DFT results

crystal & system & theory & remark & ⁷¹Ga C_Q [MHz] \\
\hline
amorphous InGaZnO4 & Ga atom (bonded to 5 O; 3.56 Å from the defect) at an O vacancy (charge +2; the missing O was bonded to 1 In, 1 Ga and 2 Zn; nearest metals Ga at 2.0 Å, Zn at 2.1 Å, Zn at 2.2 Å, In at 2.4 Å and Ga at 3.5 Å) & LAK on r2SCAN geometries & such values missed their lab check; a learned potential made the glass & -17.3 \\